Computed values

amorphous SiO2 with 4.1 OH per nm², reaction O-[C3H9Si]* + HfCp(OMe)3 → O-Hf(C5H5)(OMe)2* + [C3H9Si]OMe (HfCp(OMe)3 = (cyclopentadienyl)trimethoxohafnium) at a full inhibitor layer of (dimethylamino)trimethylsilane (bound by SiMe3(NMe2) + H* → SiC3H9* + C2H7N; 2.8 per nm²), less one molecule per cell,, 1.45 nm² cell, gas at 10 Pa by transition-state theory on HSE06-D3(BJ)//r2SCAN+rVV10 (remark: not checked against measurements; an unconfirmed saddle; one patch of a glass that a learned potential made; the separated products may be too high; the slab has a lower form; with estimated vibrations) -> log10 of net reaction events per site per second at 150 °C, disregarding competing reactions -20.0, log10 of net reaction events per site per second at 250 °C, disregarding competing reactions -17.2, log10 of net reaction events per site per second at 350 °C, disregarding competing reactions -15.3
a-Si3N4 with 4.3 NH2/nm² and 4.3 NH/nm², reaction N-H* + MoO2Cl2 → N-MoO2Cl* + HCl at a full inhibitor layer of butylamine (bound by BuNH2 → C4H11N*; 1.7 per nm²), at a gas pressure of 10 Pa, in a 1.16 nm² simulation cell by transition-state theory on rev-vdW-DF2//r2SCAN+rVV10 (remark: not checked against measurements; an unconfirmed saddle; its edge-sharing tetrahedra may be unusually reactive; one patch of a glass that a learned potential made; the separated products may be too high; the slab has a lower form; with estimated vibrations) -> log10 of net reaction events per site per second at 250 °C, disregarding competing reactions 1.7, log10 of net reaction events per site per second at 400 °C, disregarding competing reactions 3.3, log10 of net reaction events per site per second at 550 °C, disregarding competing reactions 3.1